DFT results

Within DFT-r2SCAN, Sc6WO12 [R-3] is found to have a relative coherence contribution to the lattice thermal conductivity at room temperature (r2SCAN) of 14 %, an anisotropy factor κ_lat(max)/κ_lat(min) at room temperature from the BTE with the r2SCAN meta-GGA of 1.31, a κ_lat along the lowest-conductivity axis (T = 300 K, BTE, r²SCAN) of 5.43 W/m·K, a mean relative phonon linewidth at room temperature (r2SCAN) of 2.6 %, a maximum directional lattice thermal conductivity at room temperature from the Boltzmann transport equation with r2SCAN of 7.12 W/m·K and a mean free path above which phonons carry half of the heat at room temperature (Boltzmann transport, r²SCAN) of 54.3 nm.